Computed values

Within transition-state theory on r2SCAN+rVV10, triethylaluminium adsorbed on a full inhibitor layer of (dimethylamino)trimethylsilane (bound by SiMe3(NMe2) → SiC5H14N* + ½ H2; 1.9 per nm²) on bare ruthenium(0001) (cell footprint 1.57 nm², gas pressure set to 10 Pa) (remark: not checked against measurements; the inhibitors move aside, over an unknown barrier; with estimated vibrations) is found to have a log10(equilibrium coverage) of the molecularly adsorbed species at 250 °C, as a fraction of sites and with reactions neglected of -6.6.

MoCl5 adsorbed on a full inhibitor layer of 1-octanethiol (bound by OctSH + OH* → C8H17S* + H2O; 4.5 per nm²), less one molecule per cell, on amorphous Al2O3 with 7.2 OH per nm² (1.11 nm² cell, gas at 10 Pa) was studied in transition-state theory on HSE06-D3(BJ)//r2SCAN+rVV10 (remark: not checked against measurements; one patch of a glass that a learned potential made; the slab has a lower form; with estimated vibrations), where its log10(equilibrium coverage) of the molecularly adsorbed species at 400 °C, as a fraction of sites and with reactions neglected equals -3.9.

Within transition-state theory on optB88-vdW//r2SCAN+rVV10, HfCl4 adsorbed on a full inhibitor layer of (dimethylamino)trimethylsilane (bound by SiMe3(NMe2) → SiC3H9* + C2H6N*; 1.3 per nm²) on clean (001) surface of C54-TiSi₂ (cell footprint 1.57 nm², gas pressure set to 10 Pa) (remark: not checked against measurements; it binds more strongly between the inhibitors; the slab has a lower form; with estimated vibrations) is found to have a log10(equilibrium coverage) of the molecularly adsorbed species at 250 °C, as a fraction of sites and with reactions neglected of -8.1.

Within transition-state theory on HSE06-D3(BJ)//r2SCAN+rVV10, HfCl4 adsorbed on a full inhibitor layer of CF3COOH (bound by CF3COOH + OH* → C2O2F3* + H2O; 3.4 per nm²) on amorphous SiO₂ with 4.1 OH/nm² (cell footprint 1.45 nm², gas pressure set to 10 Pa) (remark: not checked against measurements; one patch of a glass that a learned potential made; the slab has a lower form; with estimated vibrations) is found to have a log10(equilibrium coverage) of the molecularly adsorbed species at 250 °C, as a fraction of sites and with reactions neglected of -7.8.

Within transition-state theory on r2SCAN+rVV10, B2H6 adsorbed on bare Ge(100), with buckled dimers (p(2×2)) (1.28 nm² cell, gas at 10 Pa) is found to have a log10(equilibrium coverage) of the molecularly adsorbed species at 250 °C, as a fraction of sites and with reactions neglected of -7.3.

Bis(cyclopentadienyl)ruthenium adsorbed on a full inhibitor layer of butanethiol (bound by BuSH → C4H9S* + ½ H2; 6.1 per nm²) on bare copper(111) (cell footprint 1.48 nm², gas pressure set to 10 Pa) was studied in transition-state theory on r2SCAN+rVV10 (remark: not checked against measurements; with estimated vibrations), where its log10(equilibrium coverage) of the molecularly adsorbed species at 250 °C, as a fraction of sites and with reactions neglected equals -9.5.

Within transition-state theory on optB88-vdW//r2SCAN+rVV10, tetrakis(tert-butoxo)hafnium adsorbed on (0001) surface of β-Si₃N₄ with 6.0 OH and 6.0 NH groups per square nanometre (cell footprint 1.50 nm², gas pressure set to 10 Pa) (remark: not checked against measurements; the slab has a lower form) is found to have a log10(equilibrium coverage) of the molecularly adsorbed species at 250 °C, as a fraction of sites and with reactions neglected of -5.2.

Within transition-state theory on optB88-vdW//r2SCAN+rVV10, TiCl4 adsorbed on a full inhibitor layer of acetic acid (bound by AcOH → C2H3O2* + ½ H2; 5.6 per nm²) on bare TiN(100) (1.78 nm² cell, gas at 10 Pa) (remark: not checked against measurements; the adsorbed precursor is ionized, so this holds only at about one per cell; with estimated vibrations) is found to have a log10(equilibrium coverage) of the molecularly adsorbed species at 250 °C, as a fraction of sites and with reactions neglected of -5.8.

Within transition-state theory on r2SCAN+rVV10, MoCl5 adsorbed on a full inhibitor layer of (dimethylamino)trimethylsilane (bound by SiMe3(NMe2) + H* → SiC3H9* + C2H7N; 2.5 per nm²), less one molecule per cell, on disordered RuO2 layer on Ru(0001), with 3.8 OH per nm² (a model of ruthenium's native oxide) (1.57 nm² cell, gas at 10 Pa) (remark: not checked against measurements; one patch of a glass that a learned potential made; with estimated vibrations) is found to have a log10(equilibrium coverage) of the molecularly adsorbed species at 400 °C, as a fraction of sites and with reactions neglected of -3.9.

Within transition-state theory on r2SCAN+rVV10, tricarbonyl(trimethylenemethane)ruthenium adsorbed on a full inhibitor layer of trimethoxy(propyl)silane (bound by Si(nPr)(OMe)3 + H* → SiC5H13O2* + CH4O; 2.5 per nm²) on amorphous HfO₂ with 6.7 OH/nm² (cell footprint 1.19 nm², gas pressure set to 10 Pa) (remark: not checked against measurements; one patch of a glass that a learned potential made; with estimated vibrations) is found to have a log10(equilibrium coverage) of the molecularly adsorbed species at 250 °C, as a fraction of sites and with reactions neglected of -9.3.

Within transition-state theory on optB88-vdW//r2SCAN+rVV10, HfCl4 adsorbed on a full inhibitor layer of bis(dimethylamino)dimethylsilane (bound by SiMe2(NMe2)2 → SiC4H12N* + C2H6N*; 1.3 per nm²), less one molecule per cell, on bare tungsten(110) (cell footprint 1.48 nm², gas pressure set to 10 Pa) (remark: not checked against measurements; with estimated vibrations) is found to have a log10(equilibrium coverage) of the molecularly adsorbed species at 250 °C, as a fraction of sites and with reactions neglected of 0.0.

GeCl4 adsorbed on adsorbate-free Si₀.₅Ge₀.₅(100) with p(2×2) dimer buckling (cell footprint 1.22 nm², gas pressure set to 10 Pa) was studied in transition-state theory on r2SCAN+rVV10 (remark: not checked against measurements; one random arrangement of the alloy), where its log10(equilibrium coverage) of the molecularly adsorbed species at 250 °C, as a fraction of sites and with reactions neglected equals -8.0.

Bis(ethylcyclopentadienyl)ruthenium adsorbed on a full inhibitor layer of ethanol (bound by EtOH → C2H5O* + ½ H2; 5.9 per nm²) on bare molybdenum(110) (cell footprint 1.54 nm², gas pressure set to 10 Pa) was studied in transition-state theory on optB88-vdW//r2SCAN+rVV10 (remark: not checked against measurements; with estimated vibrations), where its log10(equilibrium coverage) of the molecularly adsorbed species at 250 °C, as a fraction of sites and with reactions neglected equals -7.1.

Within transition-state theory on r2SCAN+rVV10, aniline adsorbed on bare rhodium(111) (cell footprint 0.99 nm², gas pressure set to 10 Pa) (remark: r2SCAN+rVV10's magnetism here may be an artefact) is found to have a log10(equilibrium coverage) of the molecularly adsorbed species at 250 °C, as a fraction of sites and with reactions neglected of 0.0.

PH3 adsorbed on Si(100)-(2×1), with one Cl on each dimer atom (1.18 nm² cell, gas at 10 Pa) was studied in transition-state theory on ωB97M-V//r2SCAN+rVV10 (remark: not checked against measurements), where its log10(equilibrium coverage) of the molecularly adsorbed species at 250 °C, as a fraction of sites and with reactions neglected equals -8.3.

Tetrakis(dimethylamido)hafnium adsorbed on amorphous Si₂N₂O slab bearing NH₂ (1.7 nm⁻²), OH (3.4 nm⁻²) and NH (3.4 nm⁻²) (cell footprint 1.18 nm², gas pressure set to 10 Pa) was studied in transition-state theory on ωB97M-V//r2SCAN+rVV10 (remark: not checked against measurements; crowded by its periodic images; one patch of a glass that a learned potential made; the adsorbed molecule has a nearly broken bond; the slab has a lower form), where its log10(equilibrium coverage) of the molecularly adsorbed species at 250 °C, as a fraction of sites and with reactions neglected equals -5.3.

Tricarbonyl(trimethylenemethane)ruthenium adsorbed on a full inhibitor layer of acetic acid (bound by AcOH + OH* → C2H3O2* + H2O; 4.1 per nm²) on amorphous TiO₂ with 4.1 OH/nm² (cell footprint 1.46 nm², gas pressure set to 10 Pa) was studied in transition-state theory on optB88-vdW//r2SCAN+rVV10 (remark: not checked against measurements; one patch of a glass that a learned potential made; with estimated vibrations), where its log10(equilibrium coverage) of the molecularly adsorbed species at 250 °C, as a fraction of sites and with reactions neglected equals -5.0.

H2 adsorbed on AlN(0001) (3 NH₂ + 1 NH₃ on every four surface Al atoms) with the surface product of N-H* + MoCl₅ → N-MoCl₄* + HCl (cell footprint 1.00 nm², gas pressure set to 10 Pa) was studied in transition-state theory on r2SCAN+rVV10 (remark: not checked against measurements; the polar slab has an unscreened field; the precursor's own reaction is doubtful), where its log10(equilibrium coverage) of the molecularly adsorbed species at 250 °C, as a fraction of sites and with reactions neglected equals -7.7.